Calculated properties

With r²SCAN, we obtain for Ti<sub>6</sub>Si<sub>2</sub>BC (C2/m) (-1% biaxial strain in the (001) plane) a N(E) within ~0.2 eV of E<sub>F</sub> of 0.609 states/eV per atom, a strain energy E<sub>s</sub> of 2.775 meV per atom and a mean in-plane normal stress in the tension-positive convention of -3.222 GPa. With mBJ, we obtain for Al<sub>4</sub>Se<sub>4</sub>TeS (Pmm2) (+3% biaxial strain in the (100) plane, other dimensions held) a harmonic mean of the directional hole effective masses of 2.101 m_0. Calculations on WNbS<sub>4</sub> (P-6m2) with r2SCAN+D3(BJ) yield a calculated VBM–CBM gap of 0.00 eV. With HSE06+D3, we obtain for C<sub>7</sub>H<sub>5</sub>P (Pc) (at 1.5 GPa) a lattice parameter a of 3.752 Å, a cell length b of 5.578 Å, a unit-cell edge length c of 13.49 Å, a density of 1.414 g/cm³, an average nearest-neighbor distance of 1.162 Å and a smallest first-neighbour distance of carbon of 1.066 Å.